DFT results

r2SCAN+rVV10 run on Mg3Se2S [Cc] (remark: without LO-TO splitting) finished: ω_max(Γ) = 336 cm⁻¹
r2SCAN+rVV10 run on CsNaS [P4/nmm], at 300 K finished: cubic force at classical thermal amplitudes (% of harmonic) = 24, percentage of the inverse lifetime of heat-carrying phonons due to four-phonon collisions = 14, percentage contribution of tunneling to thermal conductivity = 5
r2SCAN+U run on NaHoNiWO6 [P21], at 600 K finished: phonon frequency below which 50% of the heat is carried = 50 cm⁻¹, phonon frequency below which 90% of the heat is carried = 163 cm⁻¹
r2SCAN run on Y3Au3Sb4 [I-43d] (remark: signs depend on the cell's orientation) finished: piezoelectric stress constant (e14) = -0.94 C/m²